DFT results

[PBEsol+DMFT] Ga2Co3Fe (space group P4/mmm): largest long-lived d-shell local moment in the paramagnetic state = 2.522 Bohr magnetons, largest equal-time local magnetic moment of any d shell = 2.745 Bohr magnetons
[PBEsol+DMFT] Ti5Co6Cu (space group Immm), (001) surface, 12.1 Å film: largest long-lived d-shell local moment in the paramagnetic state = 0.211 Bohr magnetons, largest equal-time local magnetic moment of any d shell = 1.645 Bohr magnetons, m*/m_band = 1.359
[PBEsol+DMFT] Ni2Y2O7 (space group Fd-3m), point defect P_O (next to 2 Ni), sublattice concentration 1/28: largest long-lived d-shell local moment in the paramagnetic state = 1.129 Bohr magnetons, largest equal-time local magnetic moment of any d shell = 1.510 Bohr magnetons
[PBEsol+DMFT] D019 Co3W (space group P63/mmc): largest long-lived d-shell local moment in the paramagnetic state = 0.227 Bohr magnetons, largest equal-time local magnetic moment of any d shell = 1.462 Bohr magnetons, m*/m_band = 1.530